First-principles data

According to DFT (r2SCAN), Nb on Al's site in InAl3As4 (space group P-43m) (an ordered alloy) (remark: the spin is unsure) has a number of unpaired spins in charge state +2 of 0.0, a number of unpaired spins in charge state +1 of 1, a number of unpaired spins in charge state 0 of 2, a number of unpaired spins in charge state -1 of 3, a m_loc(Nb), q = +1, PAW-sphere projection of 0.78 Bohr magnetons and a m_loc(Nb), q = 0, PAW-sphere projection of 1.38 Bohr magnetons.
According to DFT (r2SCAN), a substitutional Ni impurity at the In site in Al3InP4 (space group P-43m, no. 215) (alloy with an ordered atomic arrangement) has a number of unpaired spins in charge state 0 of 3, a number of unpaired spins in charge state -1 of 2, a number of unpaired spins in charge state -2 of 1, a m_loc(Ni), q = 0, PAW-sphere projection of 1.35 Bohr magnetons, a m_loc(Ni), q = -1, PAW-sphere projection of 1.22 Bohr magnetons and a m_loc(Ni), q = -2, PAW-sphere projection of 0.77 Bohr magnetons.
According to DFT (r2SCAN), a Ta interstitial in normal spinel magnesium aluminum oxide (remark: the spin is unsure; a lower state may be missing) has a number of unpaired spins in charge state +5 of 0.0, a number of unpaired spins in charge state +4 of 1, a number of unpaired spins in charge state +3 of 2, a number of unpaired spins in charge state +2 of 3, a number of unpaired spins in charge state +1 of 2 and a number of unpaired spins in charge state 0 of 1.
At the DFT (r2SCAN) level, Re on Ga's site in alpha-Ga2O3 (space group R-3c) (remark: the spin is unsure) shows a number of unpaired spins in charge state +4 of 0.0, a number of unpaired spins in charge state +3 of 1, a number of unpaired spins in charge state +2 of 2, a number of unpaired spins in charge state +1 of 3, a m_loc(Re), q = +3, PAW-sphere projection of 0.79 Bohr magnetons and a m_loc(Re), q = +2, PAW-sphere projection of 1.61 Bohr magnetons.
According to DFT (r2SCAN), a substitutional Fe impurity at the Ta site in B-tantalum(V) oxide (space group C2/c, no. 15) has a number of unpaired spins in charge state +1 of 4, a number of unpaired spins in charge state 0 of 3, a number of unpaired spins in charge state -1 of 4, a number of unpaired spins in charge state -2 of 5, a number of unpaired spins in charge state -3 of 4 and a m_loc(Fe), q = +1, PAW-sphere projection of 2.16 Bohr magnetons.
According to DFT (r2SCAN), interstitial C in cubic Sc2O3 (space group Ia-3) (remark: the spin is unsure; a lower state may be missing) has a number of unpaired spins in charge state -1 of 1 and a number of unpaired spins in charge state -2 of 0.0.
According to DFT (r2SCAN), a Mn interstitial in tetragonal germanium oxide (remark: a lower state may be missing) has a number of unpaired spins in charge state +4 of 3, a number of unpaired spins in charge state +3 of 4, a number of unpaired spins in charge state +1 of 4, a m_loc(Mn), q = +4, PAW-sphere projection of 2.77 Bohr magnetons, a m_loc(Mn), q = +3, PAW-sphere projection of 3.60 Bohr magnetons and a m_loc(Mn), q = +1, PAW-sphere projection of 3.81 Bohr magnetons.
According to DFT (r2SCAN), Rh on Ti's site in rhombohedral BaTiO3 (space group R3m) (remark: the spin is unsure) has a number of unpaired spins in charge state +2 of 3, a number of unpaired spins in charge state +1 of 2, a number of unpaired spins in charge state 0 of 1, a number of unpaired spins in charge state -1 of 0.0, a number of unpaired spins in charge state -2 of 1 and a m_loc(Rh), q = +2, PAW-sphere projection of 1.42 Bohr magnetons.